DFT results

Q: What does HSE06-D3(BJ)//r2SCAN+rVV10 give for the reaction C10H23OSi* + H2 → C10H24OSi + H* at a full inhibitor layer of (dimethylamino)dimethyl(octyl)silane (bound by SiMe2(nOct)(NMe2) + H* → SiC10H23* + C2H7N; 2.7 per nm²) on amorphous Al$_2$O$_3$ with 7.2 OH/nm² (in-plane cell area 1.11 nm²) (remark: r2SCAN+rVV10 missed its lab check on layers' densities and losses; one patch of a glass that a learned potential made; the slab has a lower form)?
A: The reaction energy (from the separated reactants to the adsorbed products) is 1.49 eV, the reaction energy (from the separated reactants to the separated products) is 2.54 eV and the desorption energy of the gaseous product is 1.06 eV.

Task: estimate the r2SCAN+rVV10 result for the reaction Ge-H* + Si3H8 → Ge-SiH(SiH3)2* + H2 on (2×1)-reconstructed Si$_{0.5}$Ge$_{0.5}$(100) with each dimer atom capped by one H (in-plane cell area 1.22 nm²) (remark: not checked against measurements; one random arrangement of the alloy).
Answer: reaction energy (from the separated reactants to the adsorbed products) -0.66 eV, reaction energy (from the separated reactants to the separated products) -0.60 eV and desorption energy of the gaseous product 0.06 eV

Task: estimate the optB88-vdW//r2SCAN+rVV10 result for the reaction C2H5S2* → C2H4 + HS* + S* at a full inhibitor layer of 1,2-ethanedithiol (bound by ethanedithiol → C2H5S2* + ½ H2; 3.2 per nm²) on clean Ru(0001) surface (in-plane cell area 1.57 nm²) (remark: r2SCAN+rVV10 missed its lab check on layers' densities and losses; other bonds change too; the products may lie far above their lowest places).
Answer: reaction energy (to the adsorbed products) -1.56 eV

Q: What does HSE06-D3(BJ)//r2SCAN+rVV10 give for the reaction Ru(EtCp)* + H2 → RuH* + EtCpH on amorphous HfO$_2$ with 6.7 OH per nm² after the reaction O-H* + Ru(EtCp)(dmpd) → O-Ru(EtCp)* + Hdmpd (in-plane cell area 1.19 nm²) (remark: not checked against measurements; one patch of a glass that a learned potential made; the reference surface relaxed to a lower form)?
A: The reaction energy (from the separated reactants to the separated products) is 3.17 eV and the reaction energy (from the separated reactants to the separated products, with the surface annealed) is 2.66 eV.

Q: What does r2SCAN+rVV10 give for the reaction O-H* + HfCl4 → O-HfCl3* + HCl at a full inhibitor layer of pyridine (bound by pyridine → C5H4N* + H*; 2.0 per nm²) on amorphous MoO$_3$ with 4.1 × 10¹⁴ OH/cm² (model of Mo native oxide) (in-plane cell area 1.46 nm²) (remark: not checked against measurements; one patch of a glass that a learned potential made)?
A: The reaction energy (from the separated reactants to the separated products) is -1.07 eV.

Q: What does r2SCAN+rVV10 give for the reaction Hf(MeCp)2Me2 → C14H19Hf* + H* (by C-H scission, on the surface's metal atoms; Hf(MeCp)2Me2 = dimethylbis(methylcyclopentadienyl)hafnium) on clean TiN(100) surface (in-plane cell area 1.78 nm²) (remark: not checked against measurements; other bonds change too)?
A: The reaction energy (from the separated reactants to the adsorbed products, with the surface annealed) is -1.00 eV.

Q: What does optB88-vdW//r2SCAN+rVV10 give for the reaction SiH3(NSi2H6) → SiH2(NSi2H6)* + H* at a full inhibitor layer of butanethiol (bound by BuSH → C4H9S* + ½ H2; 6.1 per nm²), less one molecule per cell, on clean W(110) surface (in-plane cell area 1.48 nm²) (remark: not checked against measurements; other bonds change too; the reference layer relaxed to a lower form)?
A: The reaction energy (from the separated reactants to the adsorbed products) is -1.65 eV.

Q: What does rev-vdW-DF2//r2SCAN+rVV10 give for the reaction CoCp(CO)2 → Co(C5H5)(CO)* + CO* (CoCp(CO)2 = dicarbonyl(cyclopentadienyl)cobalt) on clean Cu(111) surface (in-plane cell area 0.88 nm²) (remark: not checked against measurements; a structure isn't fully relaxed)?
A: The reaction energy (from the separated reactants to the adsorbed products) is -1.06 eV.

Q: What does ωB97M-V//r2SCAN+rVV10 give for the reaction [C4H12NSi]* + Mo(MeCp)(CO)2(NO) → [C4H12NSi]Mo(MeCp)(CO)(NO)* + CO (Mo(MeCp)(CO)2(NO) = dicarbonyl(methylcyclopentadienyl)(nitrosyl)molybdenum) at a full inhibitor layer of bis(dimethylamino)dimethylsilane (bound by SiMe2(NMe2)2 + H* → SiC4H12N* + C2H7N; 2.1 per nm²), less one molecule per cell, on amorphous SiO2 with 4.1 OH per nm² (1.45 nm² cell) (remark: not checked against measurements; one patch of a glass that a learned potential made; the reference layer relaxed to a lower form; the slab has a lower form)?
A: The reaction energy (from the separated reactants to the adsorbed products) is 0.51 eV and the reaction energy (from the separated reactants to the separated products) is 0.51 eV.

Q: What does optB88-vdW//r2SCAN+rVV10 give for the reaction [C2H5O]* + HfCl4 → Cl* + [C2H5O]HfCl3 at a full inhibitor layer of ethanol (bound by EtOH → C2H5O* + ½ H2; 7.8 per nm²), less one molecule per cell, on bare cubic-phase TaN(100) with a distortion (in-plane cell area 1.54 nm²) (remark: not checked against measurements; in the adsorbed product the ligand only bridges to the surface; its electronic state is in doubt; the ideal slab's distortion is peculiar to this cell)?
A: The reaction energy (from the separated reactants to the adsorbed products) is 1.37 eV.

Q: What does HSE06-D3(BJ)//r2SCAN+rVV10 give for the reaction O-H* + MoOCl4 → O-MoOCl3* + HCl on amorphous InGaZnO$_4$ with 6.9 OH/nm² (in-plane cell area 1.16 nm²) (remark: not checked against measurements; one patch of a glass that a learned potential made; other bonds change too; the slab has a lower form)?
A: The reaction energy (from the separated reactants to the separated products) is -1.71 eV.

Task: estimate the optB88-vdW//r2SCAN+rVV10 result for the reaction [C4H9S]* + Hf(NMe2)4 → NMe2* + [C4H9S]Hf(NMe2)3 (Hf(NMe2)4 = tetrakis(dimethylamido)hafnium) at a full inhibitor layer of butanethiol (bound by BuSH + NH2* → C4H9S* + NH3; 3.4 per nm²), less one molecule per cell, on NH$_2$- and H-passivated Si(100)-(2×1) with one of each on every dimer and the NH$_2$ groups lined up on a single side of the row (in-plane cell area 1.18 nm²) (remark: not checked against measurements).
Answer: reaction energy (from the separated reactants to the adsorbed products) -1.15 eV